| Crystal | Space group | System | Theory | Remark | Formation enthalpy [eV/atom] | measured |
|---|---|---|---|---|---|---|
| monoclinic BiSbTe3 | P2/m, #10 | sheet, 1-layer-thick film | optB88-vdW | doubtful: it includes the strain energy of another functional's geometry | -0.09 | - |
| cubic Hg4TeS3 | P-43m, #215 | - | PET-OMat-S+D3(BJ) (machine-learned potential) | - | -0.15 | - |
| monoclinic Bi4SeS3I4 | Pm, #6 | - | AM05 | doubtful: it relaxed to a cell whose proportions differ from the given one's by over 8% | -0.44 | - |
| Sc2InAl3Mg3O12 | Cm | - | DFT-r2SCAN | - | -3.18 | - |
| rhombohedral manganese nickel selenide MnNiSe2 | R3m, #160 | sheet, 1-layer-thick film | SevenNet-l3i5 (machine-learned potential) | doubtful: it includes the strain energy of another functional's geometry | -0.23 | - |
| hexagonal molybdenum mononitride | P63/mmc, #194 | - | vdW-DF-cx | doubtful: it includes the strain energy of another functional's geometry | -0.84 | MoN (phase not stated): formation enthalpy -17 kcal/mol, or -0.369 eV/atom |
| trigonal hafnium titanium nitride HfTi2N3 | P-3m1, #164 | - | DFT-PBEsol | - | -1.94 | - |
| monoclinic indium aluminum gallium antimonide In3Al2GaSb6 | C2, #5 | - | PET-OMAD-S (machine-learned potential) | - | -0.09 | - |
| orthorhombic scandium zirconium silicide ScZr3Si4 | Imm2, #44 | - | rVV10 | doubtful: it includes the strain energy of another functional's geometry | -0.80 | - |
| monoclinic YAlSc2In2N6 | C2, #5 | - | DFT-PBE | - | -0.90 | - |
| Pd12Zr2GeSi3 | P-6 | - | DFT-r2SCAN | - | -0.63 | - |
| tetragonal WGeSi | I4mm, #107 | - | DFT-PBEsol | - | -0.22 | - |